Computed values

KLi2Bi3Se6 [C2/m]
functional: r²SCAN+rVV10
nearest-neighbour Li–Se distance: 2.72 Å
nearest-neighbour Bi–Se distance: 2.78 Å
nearest-neighbour K–Se distance: 3.09 Å

YScO3 [Ibca]
functional: r2SCAN meta-GGA
effective mass of electrons: 0.95 m_e

Rb2NaScCl6 [Fm-3m]
functional: r²SCAN+rVV10
effective mass of electrons: 3.90 m_e

V6PtGe [Pm-3]
functional: r2SCAN meta-GGA
average Bader volume per V atom: 11.3 Å^3
average Bader volume per Pt atom: 22.3 Å^3
average Bader volume per Ge atom: 18.8 Å^3

Pt2Zn [Pnma]
functional: r2SCAN meta-GGA
bandgap calculated with spin–orbit coupling (SOC): 0.00 eV

Y2Ag15Zn2 [R-3m]
functional: r2SCAN meta-GGA
unscreened Drude plasma energy: 4.59 eV
smallest principal Drude plasma energy ħω_p: 4.46 eV
lowest-energy plasmon: 7.99 eV
−ε1/ε2 at 633 nm: 1.9
percentage of solar radiation absorbed by an opaque slab: 21 %
daylight transmittance of a 10 nm film: 43 %

YbYSe3 [Cmcm]
functional: r²SCAN+rVV10
volume per atom: 25.1 Å^3/atom

NaLiMoBr6 [P-31c]
functional: r²SCAN+U+rVV10
energy above hull (E_hull): 56 meV atom⁻¹
crystallographic density Dx: 4.11 g/cm³